Calculated properties

* BaSrZn2SiSn in P3m1, (11-20) surface, 4.4 Å film: DFT (r2SCAN) electron affinity χ 2.52 eV
* Ba₂HgSbBi (100) surface in Cmc2₁, no. 36, t_film = 7.4 Å: SG4 electron affinity χ 2.84 eV
* ZnRbP (112̄0) surface in P6₃/mmc, no. 194, t_film = 10.1 Å: HISS electron affinity χ 2.03 eV
* Ti₂Sr₂AsSbOF₂ (100) surface in I4mm, no. 107, t_film = 4.0 Å: DFT (r2SCAN) electron affinity χ 3.21 eV
* MoWS₃Se in C2/m, no. 12, two-dimensional crystal, thickness of 2 layers: DFT (LDA) electron affinity χ 4.63 eV
* alpha-V2O5 in Pmmn, (100) surface, 5.3 Å film: hybrid DFT (HSE06) electron affinity χ 5.27 eV; vs observed: V2O5 (Pmmn): electron affinity = 6.46 eV
* HgBeS₂ (110) surface in I4̄2d, no. 122, t_film = 7.7 Å: TASK electron affinity χ 3.38 eV
* Cs₃BP₂ (110) surface in C2/c, no. 15, t_film = 19.8 Å: DFT (r2SCAN) electron affinity χ 0.81 eV
* MoYN₃ (010) surface in P2₁/m, no. 11, t_film = 7.3 Å: optB86b-vdW electron affinity χ 3.12 eV
* MoSTe in Pmmn, no. 59, two-dimensional crystal, thickness 1 layer: sX-LDA electron affinity χ 4.11 eV
* MgRb₂HF₃, (100)-cut slab, thickness ≈ 10 Å, indexed as {100} in the underlying tetragonal cell: DFT (PBEsol) electron affinity χ 0.78 eV
* GaCr₂V₂Se₈ (110) surface in Imm2, no. 44, t_film = 10.1 Å: r²SCAN+rVV10 electron affinity χ 5.08 eV
* BiSnSe₃ (010) surface in P2₁/m, no. 11, t_film = 4.0 Å: DFT (LDA) electron affinity χ 4.81 eV
* AuKS₃ (001) surface in C2/c, no. 15, t_film = 6.9 Å: hybrid DFT (HSE06) electron affinity χ 2.53 eV
* SrTe₃ (100) surface in P4̄2₁m, no. 113, t_film = 3.9 Å: DFT (PBEsol) electron affinity χ 3.84 eV
* copper indium sulfide (100) surface in Pnma, no. 62, t_film = 12.8 Å: r²SCAN+D3(BJ) electron affinity χ 4.76 eV; vs observed: CuInS2 (chalcopyrite, I-42d): electron affinity = 4.04 eV
* Ca2MgS3 in Immm, (010) surface, 13.8 Å film: hybrid DFT (HSE06) electron affinity χ 1.76 eV
* CdK₂GeO₄ (100) surface in I4̄, no. 82, t_film = 8.8 Å: DFT (LDA) electron affinity χ 3.90 eV
* ScSiSe₃, thallium at the silicon position (Tl_Si) in a sheet, 1 in every 8 substituted: HISS electron affinity χ 5.19 eV
* PbAg₂Br₄ (110) surface in C2/m, no. 12, t_film = 12.7 Å: DFT (r2SCAN) electron affinity χ 3.49 eV
* LiTlSe2 in I-42d, (110) surface, 8.4 Å film: sX-LDA electron affinity χ 4.75 eV
* orthorhombic beryllium silicon nitride (100) surface, t_film = 12.4 Å: DFT (r2SCAN) electron affinity χ 3.08 eV
* YHOSe (110) surface in P2₁/m, no. 11, t_film = 12.5 Å: DFT (r2SCAN) electron affinity χ 1.59 eV
* SrHN in I4mm, (110) surface, 10.6 Å film: HISS electron affinity χ 0.93 eV